DFT results

compound; symmetry; theory; DOS near EF (about ±0.4 eV) [states/eV per atom]
Ba2PtI; P21/m; HSE06; 0.438
In2 Y3 Zn1; P4/mmm, tetragonal; r²SCAN+SOC; 0.543